DFT results

Formula; Space group; System; Theory; V/N [A^3/atom]
As4Se3; R-3m; at 4.5 GPa; r2SCAN+D3(BJ); 21